Simulation summary

According to DFT (PBEsol), a sheet of Bi4Sb2Te3S6 has an effective mass of electrons of 0.14 m0.
At the GFN1-xTB (tight binding) level, PbGe4C5 (R3m, no. 160) shows an effective mass of electrons of 0.34 m0.
According to DFT (PBEsol), ScNaSTe (R3m, no. 160) has an effective mass of electrons of 0.61 m0.
At the DFT (PBEsol) level, Ga3BP4 (P-43m, no. 215) shows an effective mass of electrons of 0.28 m0.
According to PBEsol+D3(BJ), Mg4Li4As3P (P-43m, no. 215) has an effective mass of electrons of 0.29 m0.
According to PBE+SOC, PtRbCsI6 (F-43m, no. 216) (remark: doubtful: the gap is so narrow that the bands may be inverted) has an effective mass of electrons of 0.37 m0.
At the PBE+D3 level, Al3In2As2P3 (Cm, no. 8) shows an effective mass of electrons of 0.34 m0.
At the r2SCAN meta-GGA level, ZnMg3Ge2Si2N8 (P1, no. 1) shows an effective mass of electrons of 0.30 m0.